Simulation summary

Q: What does r²SCAN give for the (130) surface of BaCuScS3 (Cmcm) (ending in Cu over Ba)?
A: The directionally averaged tensile surface stress is 0.8 N/m.